{"formula": "rearranged form of amorphous SiO2 with F", "case": "one impact of a neutral 25 eV Ar atom, incident along the normal, on a line that passes 0.56 Å from F 1.4 Å below the top and 0.92 Å from Si 2.3 Å below the top, slab at 0 K, at the moment of the greatest force on the projectile", "xc": "PBEsol on r²SCAN geometries", "remark": "not checked against measurements; one trajectory, not a mean; a learned potential made the glass", "potential energy relative to the slab at rest and the projectile at infinity [eV]": 8.06}
{"formula": "+2 charged peroxide defect (self-trapped holes) in amorphous indium gallium zinc oxide (In:Ga:Zn = 1:1:2)", "case": "on atoms within a few Å of an O site at the top of the valence band, originally bonded to Zn at 1.83 Å, Zn at 1.91 Å, Zn at 1.92 Å", "xc": "r2SCAN", "remark": "a learned potential made the glass; not checked against measurements, and a related check on crystals missed; one site in one model; the holes would rather be in the valence band", "(2+/0) transition level below the conduction band [eV]": 1.67, "(2+/0) transition level above the valence band [eV]": -0.31}